Calculated properties

LaFe2Ga2 intermetallic (#139)
functional: r2SCAN+rVV10
density of electronic states g(E) within roughly 0.2 eV on either side of the Fermi level: 0.775 states/eV per atom
spin polarisation near the Fermi level: -18.67 %
largest on-site spin moment: 2.860 μ_B

Zr3Sb (Pmmn)
functional: DFT (r2SCAN)
density of electronic states g(E) within roughly 0.2 eV on either side of the Fermi level: 0.916 states/eV per atom